Simulation summary

When rhombohedral BiAlO3 is calculated with DFT (r2SCAN), the average volume per atom is 11.1 A^3/atom.
We ran DFT (r2SCAN) on a tetragonal LuZrSb(101) slab (I4/mmm, #139) (terminated by half a layer of Zr, with Lu beneath) and found that its change in distance of the outermost Zr atoms from the slab midplane on relaxation is -0.30 Å.
We ran DFT (r2SCAN) on the (01-12) surface of Ba4ZrO6 (R-3c) (ending in O over Ba, from the bulk band edges) and found that its electron affinity is 1.02 eV.
When a thallium-on-lead substitution (Tl_Pb) in triclinic PZT 75/25 (Pb4Zr3TiO12) (P1, #1) (on the 1a site, fractional coordinates 0.24, 0.5, 0.74) is calculated with DD-RSH-CAM, the (+/-) transition level above the valence band is 1.05 eV and the (+/-) transition level below the conduction band is 3.40 eV.